| compound | symmetry | case | theory | remark | result |
|---|---|---|---|---|---|
| Ge4Se9 | Pca21, No. 29 | phosphorus-on-selenium substitution, at (0.18, 0.54, 0.81), Wyckoff 4a | r²SCAN+rVV10 with HSE06 band edges | - | unpaired-electron count n_unp at a net charge of +1 0.00; unpaired-electron count n_unp at a net charge of 0 1; unpaired-electron count n_unp at a net charge of -1 0.00 |
| SrFeP2O7(0 0 1) | P21/c, No. 14 | O termination above Sr, from the bulk band edges | HSE | - | electron affinity (EA) 1.53 eV |
| CdI2-type VI2 | P-3m1 | (0001) surface, ending in I over V, from the bulk band edges | HSE | - | electron affinity (EA) 2.50 eV |
| 3C-GaP | - | tellurium–vacancy defect pair (Te_P–Vac_Ga) | HSE | another spin is within 0.1 eV | M_tot (q = +1) 3 μ_B; M_tot (q = 0) 2 μ_B |
| Na3BP2 | P21/c, No. 14 | nickel-on-sodium substitution, Wyck. 4e, frac. coords [0.26, 0.71, 0.18] | DD-RSH-CAM | - | (1+/0) level relative to the valence band maximum 2.14 eV; (1+/0) level's depth below the conduction band minimum 1.13 eV |
| ordered Ga0.5Al0.5N(1 0 2) | I-42d, No. 122 | GaAlN2 termination above GaAlN2 | r²SCAN | - | surface energy per unit area 2.28 J m⁻² |
| SrPd5(10-10) | P6/mmm, No. 191 | SrPd termination above Pd | r²SCAN | - | E_vac − EF 2.93 eV |
| monoclinic HfO2 | - | carbon–fluorine defect pair (C_O–F_O) | HSE | - | metastable (4+/3+) level relative to the valence band maximum 2.67 eV; metastable (4+/3+) level's depth below the conduction band minimum 3.01 eV; metastable (3+/2+) level relative to the valence band maximum 2.50 eV; metastable (3+/2+) level's depth below the conduction band minimum 3.19 eV; metastable (2+/1+) level relative to the valence band maximum 2.93 eV; metastable (2+/1+) level's depth below the conduction band minimum 2.76 eV |